{"formula": "an N vacancy near the interface of SiO2 on the polar faces of Al0.25Ga0.75N", "case": "3.9 Å into the Al0.25Ga0.75N from interface 1, the metal face, (0001), of Al0.25Ga0.75N against SiO2, at a site bonded to 2 Al + 2 Ga", "xc": "TASK", "remark": "one site in one model; includes a wider rearrangement of the stack; the same calculation in HSE06 missed its lab check", "spacing of the (q/q−1) and (q+1/q) charge transition levels, U_eff = ε(q/q−1) − ε(q+1/q), at q = +1 [eV]": 2.83, "spacing of the (q/q−1) and (q+1/q) charge transition levels, U_eff = ε(q/q−1) − ε(q+1/q), at q = 0 [eV]": 0.27}